{"compound": "rhombohedral Hf4BaS8", "space_group": "R-3m", "system": "point defect N_S (site 2 of 2), 1-in-16 replacement", "method": "HISS", "density of electronic states g(E) within roughly 0.4 eV on either side of the Fermi level [states/eV per atom]": 0.250}
{"compound": "Hf5Ti5Ge6", "space_group": "Amm2", "system": "neutral Hf vacancy (next to 5 Ge, 5 Hf and 5 Ti), 32-atom cell, from the pure elements", "method": "SevenNet-l3i5 (machine-learned potential)", "formation enthalpy [eV]": 2.34}
{"compound": "trigonal AlB3P2As2 (11-20) surface", "space_group": "P3m1", "system": "6.7-Å-thick slab", "method": "HSE06", "calculated E_g [eV]": 1.56}
{"compound": "trigonal Sn5Ge7", "space_group": "P3", "system": "point defect In_Ge (next to 4 Sn), 1-in-21 replacement", "method": "vdW-DF2", "density of electronic states g(E) within roughly 0.4 eV on either side of the Fermi level [states/eV per atom]": 0.157}
{"compound": "tetragonal Al5RuNbTi", "space_group": "P4/mmm", "method": "TPSS", "atomic volume [A^3/atom]": 15.3}
{"compound": "orthorhombic Al3PAs2", "space_group": "Cmc21", "method": "LDA", "remark": "doubtful", "average electron effective mass [m₀]": 0.31}
{"compound": "LaIrO5", "space_group": "C2/c", "method": "SevenNet-l3i5 (machine-learned potential)", "G_H [GPa]": 37.20, "VRH-averaged elastic modulus E [GPa]": 100.5, "Poisson's ratio (Hill)": 0.351}
{"compound": "orthorhombic Ir5Ta (010) surface", "space_group": "Cmmm", "system": "5.8-Å-thick slab", "method": "r²SCAN+rVV10", "workfunction [eV]": 5.11}
{"compound": "cubic Ga3CoSc", "space_group": "Pm-3m", "system": "point defect Si_Ga (14-fold site), 1-in-18 replacement", "method": "SOGGA", "substitutional energy [eV]": -0.14}
{"compound": "tetragonal InCu2Lu2 (100) surface", "space_group": "P4/mbm", "system": "10.9-Å-thick slab", "method": "PBEsol", "workfunction [eV]": 3.43}
{"compound": "TeSe2", "system": "S substituting for Se in a sheet, 1 in 24", "method": "PBEsol", "EA [eV]": 3.86}
{"compound": "rhombohedral Ga6Y2La", "space_group": "R-3m", "method": "r2SCAN", "transverse wave speed c_T in a polycrystalline solid [km s⁻¹]": 3.097, "Debye temperature from elastic constants [K]": 363.9}